1. Rh(C2H4)2Cp adsorbed on Rh(111) precovered with 5.1 H per nm², 1.57 nm² cell: rev-vdW-DF2 shortest interfacial C–Rh bond, adsorbate C to surface Rh 2.17 Å, longest Rh-C bond length in the adsorbate 2.39 Å, longest carbon-carbon bond length in the adsorbate 1.48 Å